Simulation summary

HSE06 predicts that hexagonal SnGaRh6Ca2Ge2 [P-6m2, No. 187] (remark: doubtful: the cell and its end members may not have kept one structure) has a ΔE_mix vs. P-6m2 CaRh3GaGe and P-6m2 CaRh3SnGe of 3.136 meV atom⁻¹.